The reaction O-AlMe2* + H2O → O-AlMe(OH)* + CH4 (co-reactant's ligand exchange; following O-H* + AlMe3 → O-AlMe2* + CH4; the grafted Al is bonded to one O and one OH of the surface) on amorphous HfO2 with 6.7 OH/nm² (slab model with a 1.19 nm² lateral cell) was studied in r²SCAN+rVV10 (remark: this method missed its lab check on barriers; a higher saddle may lie on the way; one patch of a glass that a learned potential made; other bonds change too; the barrier may be largely the molecule's release from another site), where its reverse barrier (from the adsorbed products) equals 1.22 eV.

The reaction Ti(NMe2)4 → Ti(NMe2)3* + NMe2* (dissociative adsorption) on bare β-Si3N4(0001) (simulation box cross-sectional area: 1.50 nm2) was studied in HSE06-D3(BJ)//r²SCAN+rVV10 (remark: r2SCAN+rVV10 missed its lab check on barriers; a lower path may exist; other bonds change too), where its reverse barrier equals 2.08 eV.